Q: What does DFT (LDA) give for NbNi (P4/mmm, no. 123) (remark: without LO-TO splitting)?
A: The highest-frequency Γ mode without LO–TO splitting is 245 cm-1.

Q: What does DFT-r2SCAN give for MgMn₃OTe₃ (C2, no. 5)?
A: The net magnetic moment μ is 0.00 Bohr magnetons per atom.

Q: What does optB88-vdW give for NaLi₃Be₂TeS₃ (Cm, no. 8) (remark: doubtful: it includes the strain energy of another functional's geometry)?
A: The heat of formation is -1.17 eV atom⁻¹.

Q: What does EAM (force field) give for Ta₃W₄Mo (Pmm2, no. 25) (remark: without LO-TO splitting)?
A: The highest-frequency Γ mode without LO–TO splitting is 293 cm-1.